First-principles data

LiAg3Sc4S8 (space group R-3m), carriers: holes, per-atom: 0.05 by r²SCAN (remark: the doped crystal may be unstable) -> r2SCAN superconducting transition temperature at a doping of 0.05 holes per atom 2.4 K, Tc (anisotropic, r2SCAN, 0.05 holes/atom) 2.4 K, r2SCAN λep at a hole doping of 0.05 h⁺/atom 0.68, logarithmic average phonon frequency ω_log at 0.05 holes per atom in r2SCAN 7.6 meV
Tl2Hg2ZnS4 (space group C2/c), carriers: holes, per-atom: 0.05 by r²SCAN -> r2SCAN superconducting transition temperature at a doping of 0.05 holes per atom 3.6 K, Tc (anisotropic, r2SCAN, 0.05 holes/atom) 3.7 K, r2SCAN λep at a hole doping of 0.05 h⁺/atom 0.91, logarithmic average phonon frequency ω_log at 0.05 holes per atom in r2SCAN 5.7 meV